[r2SCAN+rVV10 on rescaled PBEsol geometries] Rh (rhodium) (Fm-3m), step edge parallel to [010] between (100) terraces, no reconstruction, monolayer-high, from the (401) vicinal surface with 7.5 Å wide terraces (remark: this method missed its lab check): formation energy per step-edge period = 443 meV, step formation energy β per unit length = 116.7 meV/Å
[RPBE on rescaled PBEsol geometries] Ru (P63/mmc), step along [0001] on the (10-10) surface, unreconstructed, terrace ending in a close pair of planes, one layer high, from the vicinal (4-1-30) surface with terraces 9.4 Å wide, lowest-energy edge termination in PBEsol, whose least coordinated atom is Ru with 7 neighbours (remark: the same calculation in r2SCAN+rVV10 missed its lab check): formation energy per step-edge period = 918 meV, step formation energy β per unit length = 213.5 meV/Å
[LDA on rescaled PBEsol geometries] RuAl (ruthenium aluminide) (Pm-3m), step edge parallel to [1-11] between (110) terraces, no reconstruction, monolayer-high, from the (6 5 -1) vicinal surface with 13.4 Å wide terraces (remark: the same calculation in r2SCAN+rVV10 missed its lab check): formation energy per step-edge period = 829 meV, step formation energy β per unit length = 161.6 meV/Å
[LDA on rescaled PBEsol geometries] CoSi2 (cobalt disilicide), [11-2]-oriented open step edge on the (111) face, CaF2 type, unreconstructed, intact Si-Co-Si terrace layer, step height 1 layer, vicinal plane (153), terrace width 5.6 Å, 3rd lowest-energy edge (PBEsol, midpoint μ), min. CN = 4 at Co, ΔN_Si = −1 per period vs. bulk + terraces (remark: the same calculation in r2SCAN+rVV10 missed its lab check): ledge energy per edge period with μ at the mean of its pure-element bounds = 2394 meV, step formation energy β per unit length (chemical potentials halfway between the elemental limits) = 369.7 meV/Å, cobalt-rich step-edge formation energy per repeat (μ_Co at its pure-element value) = 1932 meV, silicon-rich step-edge formation energy per repeat (μ_Si at its pure-element value) = 2855 meV
[LDA on rescaled PBEsol geometries] Cu (copper) (Fm-3m), B step edge (close-packed, triangular microfacet) on the (111) face, no reconstruction, monolayer-high, from the (331) vicinal surface with 5.1 Å wide terraces (remark: the same calculation in r2SCAN+rVV10 missed its lab check): formation energy per step-edge period = 338 meV, step formation energy β per unit length = 135.6 meV/Å
[PBEsol] NiAl (Pm-3m), step along [1-11] on the (110) surface, unreconstructed, one layer high, from the vicinal (5 4 -1) surface with terraces 10.5 Å wide (remark: the same calculation in r2SCAN+rVV10 missed its lab check): formation energy per step-edge period = 699 meV, step formation energy β per unit length = 140.9 meV/Å
[PBEsol] MoSi2, step along [3-31] on the (110) surface, C11b structure, unreconstructed, one layer high, from the vicinal (2 1 -3) surface with terraces 3.4 Å wide (remark: the same calculation in r2SCAN+rVV10 missed its lab check): formation energy per step-edge period = 1349 meV, step formation energy β per unit length = 172.5 meV/Å
[r2SCAN+rVV10 on rescaled PBEsol geometries] Ir (iridium) (Fm-3m), step edge parallel to [011] between (100) terraces, no reconstruction, monolayer-high, from the (5 -1 1) vicinal surface with 6.8 Å wide terraces (remark: this method missed its lab check): formation energy per step-edge period = 206 meV, step formation energy β per unit length = 75.7 meV/Å
[RPBE on rescaled PBEsol geometries] NiSi2 (nickel disilicide), close-packed ledge of type A, with a fourfold microfacet, on (111)-oriented surfaces, CaF2-type, unreconstructed vicinal (112), 8.8 Å wide terraces terminated by a complete Si-Ni-Si trilayer, stoichiometric monolayer-high step, lowest-energy edge (PBEsol, midpoint of the chemical potential range), least coordinated atom Si (CN = 5) (remark: the same calculation in r2SCAN+rVV10 missed its lab check): formation energy per step-edge period = 625 meV, step formation energy β per unit length = 161.5 meV/Å
[LDA on rescaled PBEsol geometries] TiN (titanium nitride) (Fm-3m), close-packed A-type ledge, whose riser is a square microfacet, on the (111) face (nitrogen termination), unreconstructed single-layer step, vicinal (223) surface, terrace width 12.0 Å, second most stable edge termination in PBEsol at mid-range chemical potentials, lowest-coordinated atom Ti (CN 3), deficit of 1.3 N atoms per period relative to bulk and terraces (remark: the same calculation in r2SCAN+rVV10 missed its lab check; the unreconstructed terrace may be unstable against steps): ledge energy per edge period with μ at the mean of its pure-element bounds = -925 meV, step formation energy β per unit length (chemical potentials halfway between the elemental limits) = -312.7 meV/Å, titanium-rich step-edge formation energy per repeat (μ_Ti at its pure-element value) = -3829 meV, nitrogen-rich step-edge formation energy per repeat (μ_N at its pure-element value) = 1980 meV
[RPBE on rescaled PBEsol geometries] W (tungsten) (Im-3m), step edge parallel to [001] between (110) terraces, no reconstruction, monolayer-high, from the (320) vicinal surface with 11.2 Å wide terraces (remark: the same calculation in r2SCAN+rVV10 missed its lab check): formation energy per step-edge period = 863 meV, step formation energy β per unit length = 270.0 meV/Å
[PBEsol] Pt (platinum) (Fm-3m), B step edge (close-packed, triangular microfacet) on the (111) face, no reconstruction, monolayer-high, from the (775) vicinal surface with 15.2 Å wide terraces (remark: the same calculation in r2SCAN+rVV10 missed its lab check): formation energy per step-edge period = 277 meV, step formation energy β per unit length = 100.0 meV/Å